Simulation summary

formula	symmetry	system	method	remark	result
intermetallic NbW (110) surface	P4/nmm, tetragonal	11.2 Å thin film	PBEsol	-	work function 4.0 eV
FrNa2AsS4	I-42m	(100) surface, 3.6 Å film	r2SCAN	-	ionization energy 5.6 eV
Ba₂TiMnSe₆ (barium titanium manganese selenide)	-	(10-10)-cut slab, ~12 Å thick	HSE06	not the ground state	largest spin moment on one atom 3.504 μB
Pb5S3SeTe	Imm2	neutral S vacancy (site 3 of 3), 30-atom cell, from the pure elements	r2SCAN+rVV10	-	formation energy 2.7 eV